Computed values

Calculations on the gas-phase ion-pair formation e⁻ + TaEtCl4 → TaCl4⁻ + C2H5⁺ + e⁻ with ωB97M-V//ωB97X-D3(BJ) (remark: not checked against measurements; far from the other functionals; a ground state's spin is unsure) yield a thermodynamic threshold (T = 0 K) of 8.23 eV.
Calculations on *AlFI2 → *AlI2 + *F on the Al/Ni-terminated NiAl(110) facet with rev-vdW-DF2 yield an Al-F separation at the saddle point for the dissociating bond of 2.84 angstrom, a modulus of the imaginary harmonic frequency of the transition structure on a rigid slab of 82 cm^-1, a net Bader charge of the adsorbate at the transition state of -0.45 e and a ΔE_ZPE‡ for the forward reaction of -0.02 eV.
With a collision-limit estimate on ωB97M(2)//PBE0-D3(BJ), we obtain for the gas-phase reaction Ag(OtBu) → Ag + OtBu (remark: not checked against measurements) a log10 of the upper limit to the high-pressure-limit rate constant (s⁻¹) at 200 °C of -5.2, a log10 of the upper limit to the high-pressure-limit rate constant (s⁻¹) at 300 °C of -1.4 and a log10 of the upper limit to the high-pressure-limit rate constant (s⁻¹) at 400 °C of 1.2.
Calculations on gaseous MoCpH(CO) (name: carbonyl(cyclopentadienyl)hydridomolybdenum) with PBE0-D3(BJ)//ωB97X-D3(BJ) yield an E_el(S = 1) − E_el(S = 0) of 0.14 eV and a singlet → quintet electronic energy change ΔE of 0.13 eV.
Calculations on a Zn atom (neighbours O at 1.89 and 1.93 Å; H at 1.68 and 1.75 Å; nearest metal Ga at 3.15 Å; 1.68 Å from the defect) at an O vacancy holding two H (charge +1; as two H on metals; the missing O was bonded to 1 Ga and 2 Zn; nearest metals Zn at 1.8 Å, Ga at 2.2 Å, Zn at 2.5 Å, Zn at 3.3 Å and Ga at 3.7 Å) in InGaZnO4 in a low-density amorphous state at 5.53 g/cm³ with HSE06 on r2SCAN geometries (remark: a learned potential made the glass; the structure isn't a minimum in HSE06; the isotropic part lacks core polarization; this form is never the stable one in HSE06) yield a contact hyperfine coupling to the Zn-67 nucleus of -65.1 MHz, a ⁶⁷Zn hyperfine tensor eigenvalue closest to zero of -52.3 MHz, a principal ⁶⁷Zn hyperfine coupling constant of intermediate magnitude of -63.3 MHz and a zinc-67 principal hyperfine parameter A of largest magnitude of -79.6 MHz.
With harmonic transition-state theory on RPBE//rev-vdW-DF2, we obtain for the reaction CH2CCHC(CH2)O* → CH2CCHCCH2* + O* on Si-terminated PtSi(011) (axes b < a < c) a log10(k_f/s⁻¹) at 200 °C of -4.0, a log10(k_f/s⁻¹) at 300 °C of -0.9 and a log10(k_f/s⁻¹) at 400 °C of 1.3.
Calculations on the reaction HfCp(NMe2)3 → C11H22HfN3* + H* (by C-H scission; HfCp(NMe2)3 = (cyclopentadienyl)tris(dimethylamido)hafnium) at a full inhibitor layer of 2,2,6,6-tetramethyl-3,5-heptanedione (enol) (bound by Hthd → C11H19O2* + ½ H2; 1.9 per nm²) on bare Ru(0001) (1.57 nm² cell, gas at 10 Pa) with transition-state theory on optB88-vdW//r2SCAN+rVV10 (remark: not checked against measurements; a product has no bond to the surface, and might desorb; with estimated vibrations) yield a log10 k_r (reverse reaction, k_r in s⁻¹) at 250 °C of 6.4.
With PBE0-D3(BJ)//ωB97X-D3(BJ), we obtain for the gas-phase dissociative electron attachment e⁻ + TeCl(OiPr) → Te(OiPr) + Cl⁻ (remark: not checked against measurements) a thermodynamic threshold (T = 0 K) of -0.76 eV.
With r2SCAN-D4/SMD//B3LYP-D4 with no outer waters and a literature proton hydration energy, we obtain for H⁺ release from aqueous [Cd(H2PO4)(H2O)5]⁺ to form dissolved [Cd(HPO4)(H2O)5] (ligand, in any protonation state: phosphate) (remark: the same calculation in ωB97M-V/SMD missed its lab check; the method's mean absolute error on like measurements is 4.0 log units) an acid dissociation exponent at 25 °C of 6.3.
With r²SCAN, we obtain for a W substitutional on Ta (WTa) in theta-TaN (remark: a doubtful electronic state; not checked against measurements) a principal value of the isotropic elastic dipole tensor, P (positive = expansive) of -3.6 eV.
With rev-vdW-DF2//r2SCAN+rVV10, we obtain for the removal of one surface atom as AlBr(g) on initially bare Al(110), after adsorbing 4.4 Br per nm² (0.90 nm² cell) (remark: not checked against measurements; an upper bound) a minimum removal energy over the sites sampled, any ligands coming from the surface of 2.07 eV.
With HSE, we obtain for oxygen vacancy near the a-Al2O3/a-InGaZnO4 interface (1.5 Å into the amorphous InGaZnO4 from interface 1, at a site bonded to 1 Ga + 2 In) (remark: one site in one model; a nearby site is lower; a lower state of another sort isn't counted; the carrier is trapped on other atoms nearby; a lower structure may be missing; this method missed its lab check) an effective correlation energy U_eff at charge state +1 of -0.24 eV.